compound	space group	case	functional	remark	result	expt.
cubic Co	#225	-	revTPSS	-	magnetic moment 1.70 μB/atom	saturation moment per atom 1.7 μB (fcc, bulk phase value)
rhombohedral NaTiNBr	#160	+1.5% biaxial strain in the (0001) plane	SCAN	doubtful	DOS within ~0.2 eV of EF 0.201 states/eV per atom; spin polarisation of the electronic states near the Fermi level 98.90 %	-
InGaSe2	P-6m2	-	MACE-MPA-0+D3(BJ) (machine-learned potential)	-	lowest optical phonon frequency at Γ (imaginary shown as negative) 20.15 1/cm	-
rock-salt VH	-	-	GGA-PBEsol	-	ΔEf -0.26 eV per atom	-
Ge3S2Se	I4/mmm	-	GGA-PBE	-	calculated density 4.758 g/cm3; average nearest-neighbor distance 2.693 Å; lattice parameter a 3.903 Å; unit cell dimension c 16.54 Å; average distance from the Ge site to its 6 nearest neighbors 2.759 Å	-
monoclinic Ge4S2SeTe	#8	+3% uniaxial strain along [001]	GGA-PBEsol	-	longest Ge–X distance (X = first-shell neighbor) 3.077 Å; mean strain normal to the load axis -1.830 %	-
Pt4Pd	C2/m	+1% biaxial strain in the (001) plane, other dimensions held	GGA-PBEsol	-	average nearest-neighbor distance 2.759 Å; shortest Pt–neighbor distance in the first coordination shell 2.744 Å; longest Pt–X distance (X = first-shell neighbor) 2.805 Å	-
orthorhombic Fe4Co	#69	-	GGA-PBE	-	magnetic moment 2.29 μB/atom	-
MgZnSe2	Cm	-0.8% biaxial strain in the (100) plane	PET-MAD-S 1.6 (machine-learned potential)	-	average volume per atom 24.3 Å^3/atom	-
trigonal ZrSiC2	#156	-	RPBE	-	average volume per atom 13.7 Å^3/atom	-
trigonal WMo3N4	#156	-1.6% biaxial strain in the (0001) plane	DFT-LDA	-	average volume per atom 9.5 Å^3/atom	-
monoclinic Pd2GeSi	#11	+2.25% biaxial strain in the (010) plane, other dimensions held	GGA-PBEsol	-	DOS within ~0.2 eV of EF 0.284 states/eV per atom; energy relative to the unstrained structure 14.31 meV/atom; direction-averaged in-plane stress σip (positive for tension) 6.464 GPa	-
orthorhombic NbTi3Al4	#47	on the lattice of NbTi3Si4	GGA-PBEsol	-	DOS within ~0.2 eV of EF 0.747 states/eV per atom	-
cubic CdZnGa4O8	#216	-	GGA-PBEsol	without LO-TO splitting	top zone-centre optical mode 737 1/cm	-
rhombohedral InGa2AlSb4	#160	-2% uniaxial strain along [11-20]	MACE-MPA-0 (machine-learned potential)	-	average volume per atom 31.0 Å^3/atom	-
tetragonal CsTi2CP	#99	-	PET-MAD-S 1.6 (machine-learned potential)	-	ΔEf -0.56 eV per atom	-